Calculated properties

DD-PBE0 on HSE06 geometries run on aluminum nitride, aluminum vacancy defect complexed with substitutional scandium on the aluminum site (Vac_{Al}–Sc_{Al}), charge 0, spin 3/2, about Cs symmetry, nucleus: Sc with 4 N at 2.00 to 2.11 Å, part of the defect, 4.44 Å from the atom with the most spin finished: spin density integrated over the atom's Voronoi cell = -0.006 electrons